First-principles data

We ran r2SCAN on a Ge dangling bond (backed by two Si and one Ge) with added F near the interface of SiO2 on relaxed Si0.25Ge0.75(001) (1.4 Å from interface 1 on the Si0.25Ge0.75 side) (remark: one site in one model; the site was built around H, so may be tight; a lower structure may be missing; not checked against measurements) and found that its binding energy (positive if bound) relative to interstitial F 8.6 Å into the Si0.25Ge0.75 (Fermi level at the VBM of Si0.25Ge0.75) is 2.01 eV, its binding energy (positive if bound) relative to interstitial F 8.6 Å into the Si0.25Ge0.75 (Fermi level at mid-gap of Si0.25Ge0.75) is 1.77 eV and its binding energy (positive if bound) relative to interstitial F 8.6 Å into the Si0.25Ge0.75 (Fermi level at the CBM of Si0.25Ge0.75) is 1.35 eV.